Simulation summary

| formula | space group | system | theory | remark | result | observed |
|---|---|---|---|---|---|---|
| IrNiSi₄ | P4/mmm | - | DFT-PBEsol | - | density of states within about 0.2 eV of the Fermi level 0.181 states/eV per atom; shear modulus (Hill average) 52.15 GPa; Young's modulus (Hill average) 142.8 GPa; elastic constant C11 265.6 GPa; elastic constant C12 107.5 GPa; elastic constant C13 161.9 GPa | - |
| In₃NPAs | P3m1 | - | PET-OMat-S (machine-learned potential) | without LO-TO splitting | highest zone-center phonon frequency 470 cm-1 | - |
| 4H-barium manganese trioxide | P6₃/mmc | +3% biaxial strain parallel to (11-20) | DFT-PBEsol | not the ground state | net magnetic moment 0.60 μB/atom | - |
| TaNb₂VO₁₀ | Pm | uniaxial [010] strain of +1% | DFT-r2SCAN | - | hole mass (harmonic mean over directions) 2.592 m_e; energy relative to the unstrained cell 0.848 meV/atom; uniaxial stress, positive in tension 2.257 GPa | - |
| SnGeBi₄Se₈ | - | isolated sheet, in-plane strain: +2.4%, biaxial | DFT-r2SCAN | - | mean distance to the nearest neighbour 2.842 Å; height between the outermost atoms 10.60 Å; shortest distance from Bi to its first shell of neighbours 2.858 Å; longest distance from Bi to its first shell of neighbours 3.112 Å | - |
| L10 AuCu | P4/mmm | +1% biaxial strain in the (001) plane | PET-OMat-S (machine-learned potential) | doubtful: it relaxed to a cell whose proportions differ from the given one's by over 8%; without LO-TO splitting | highest zone-center phonon frequency 186 cm-1 | - |
| CsCdI2Br | Pmmm | +2.4% uniaxial strain along [010] | DFT (LDA) | - | volume 36.8 Å³/atom | - |
| Sn₂Ge₂SSe₃ | R-3m | - | PET-MAD-S 1.6 (machine-learned potential) | - | bulk modulus 56 GPa | - |
| ErNi₂Si₂ | I4/mmm | +1.5% biaxial strain parallel to (100) | DFT-PBEsol | - | net magnetic moment 0.52 μB/atom | - |
| ordered Al₀.₇₅Ga₀.₂₅P | P-43m | uniaxial [001] strain of -0.75% | PET-OMat-S (machine-learned potential) | - | energy relative to the unstrained cell 0.270 meV/atom; uniaxial stress, positive in tension -0.598 GPa | - |
| Cd₃In₂ | P-3m1 | - | DFT-r2SCAN | - | density of states within about 0.2 eV of the Fermi level 0.377 states/eV per atom | - |
| Ti₂ZrN₃ | P-3m1 | with the lattice vectors of Hf₂ZrN₃ | DFT-PBE | - | density of states within about 0.4 eV of the Fermi level 0.442 states/eV per atom | - |
| ScNbN₂Br₂ | P-6m2 | - | rev-vdW-DF2 | - | elastic constant C33 41.87 GPa; elastic constant C44 14.54 GPa | - |
| cadmium(II) iodide | - | isolated sheet, in-plane strain: +2%, biaxial | DFT-PBE | - | hole mass (harmonic mean over directions) 0.688 m_e; energy relative to the unstrained cell 3.950 meV/atom; mean in-plane stress, positive in tension 0.598 N/m | - |
| ordered CGe₀.₅Si₀.₅ | C2/m | - | DFT-r2SCAN | - | mean distance from the C site to its 4 nearest neighbours 1.773 Å | - |
| InAlGa₂O₆ | Cm | uniaxial [100] strain of +1.2% | DFT-r2SCAN | - | theoretical smallest direct gap 2.861 eV | - |
| LaPd₂P₂ | I4/mmm | - | DFT-PBEsol | - | density 8.042 g/cm³; mean distance to the nearest neighbour 2.523 Å; lattice constant a 4.156 Å; lattice constant c 9.889 Å; mean distance from the Pd site to its 4 nearest neighbours 2.474 Å | a = 4.188, c = 9.857 Å (ThCr2Si2 type, X-ray powder diffraction) |
| Ti₄CoAlN₂ | P-6m2 | - | WC | - | density of states within about 0.2 eV of the Fermi level 0.741 states/eV per atom | - |
| Sn2S3Se | - | sheet | HSE06@PBE | - | theoretical band gap 1.85 eV | - |
| MnCoSb₄ | P2/m | - | DFT-r2SCAN | - | net magnetic moment 0.37 μB/atom | - |
| cuprite dicopper oxide | - | uniaxial [110] strain of +4.5% | MACE-MPA-0 (machine-learned potential) | - | energy relative to the unstrained cell 1.708 meV/atom; uniaxial stress, positive in tension 0.878 GPa | - |
| Nb4AsP3 | P1 | - | r2SCAN+rVV10 | doubtful: it includes the strain energy of another functional's geometry | energy relative to the C2 order -3.296 meV/atom | - |
| Hf₂ZrSi₂N₅ | I4/mmm | - | vdW-DF | - | density of states within about 0.2 eV of the Fermi level 0.343 states/eV per atom | - |
| CsBe₂BO₃F₂ | R32 | - | DFT-PBE | without LO-TO splitting | highest zone-center phonon frequency 1260 cm-1 | - |